At the r2SCAN level, CuCd2AlS4(110) in I-42m shows a surface energy per unit area of 0.54 J m⁻².

According to r2SCAN, CaPd5Ge2 in Immm has a calculated E_gap of 0.00 eV.

At the PBEsol level, SrLaNi8B2(11-22) in P6/mmm (spin polarization neglected) shows a surface energy per unit area of 1.80 J m⁻².

According to the study of doping limits (r²SCAN, against HSE06's band edges), Ga5As3Te3 in Pc has a Fermi-level limit for hole doping, measured upward from the top of the valence band of -0.45 eV, an n-type doping limit below the conduction band minimum of 0.02 eV and a doping limit (lesser of n-type and p-type) of -0.45 eV.

At the the study of doping limits (r²SCAN+rVV10, against HSE06's band edges) level, HfSe2S in P21/m shows an n-type doping limit below the conduction band minimum of -0.51 eV and a doping limit (lesser of n-type and p-type) of -0.51 eV.

According to r2SCAN, CuSi23O48 in C2 (remark: the magnetic order is undecided) has a largest local moment of 1.12 μ_B, a μ_0M_s of 0.04 T and an energy gain of the FM state over the most stable alternative spin configuration of 0.0 meV per magnetic atom.

According to r2SCAN, TaMn2B4 in Immm has a modulus of rigidity (G) of 217 GPa and an E-modulus of 510 GPa.

At the r2SCAN level, Ba24CoSn7O40(100) in I-4 shows a surface energy per unit area of 0.76 J m⁻².

According to r²SCAN+rVV10, BaMnAsF in P4/nmm has a bulk modulus K of 56 GPa.

According to r²SCAN+rVV10, (C6H13N2)(H2AsO4)·H2O in P-1 has a total magnetic moment per atom of 0.00 μ_B/atom.

At the r²SCAN+rVV10 level, Ag2MgGeSe4 in Pc shows an enthalpy of formation of -0.52 eV/atom.

According to the study of doping limits (r²SCAN, against HSE06's band edges), Y3GaO6 in Cmc21 has an n-type doping limit below the conduction band minimum of 0.86 eV.